First-principles data

SnGePAs [#160] by DFT-HSE06 → calculated VBM–CBM gap 0.00 eV
CaPb2SnTe4 [#10] by DFT-r2SCAN → calculated VBM–CBM gap 0.79 eV
NbRh [P2/m], at 6 GPa by DFT-PBEsol → calculated VBM–CBM gap 0.00 eV; vs expt.: NbRh (L1_0, P4/mmm) at ambient pressure: band gap 0 eV (a metal, no gap)
TaIn2F8 [#12] by DFT-HSE06 → calculated VBM–CBM gap 0.00 eV
CdGeSeTe [P3m1] by HSE06+D3(BJ) → calculated VBM–CBM gap 0.00 eV
CsNaLiTaS4 [#82] by DFT (LDA) → calculated VBM–CBM gap 2.37 eV
TiMo3N4 [#187] by r²SCAN-L → calculated VBM–CBM gap 0.00 eV
InGa4AlNAs5 [Cm], on the lattice of InGa4AlNP5 by DFT-HSE06 → calculated VBM–CBM gap 0.29 eV